Computed values

Q: What does r2SCAN meta-GGA give for InAlGa₄N₄SbP (No. 8) (remark: doubtful: the cell and its end members may not have kept one structure)?
A: The energy of mixing from Ga4Al2N4SbP and Ga4In2N4SbP in the Cm structure is 55.87 meV/atom.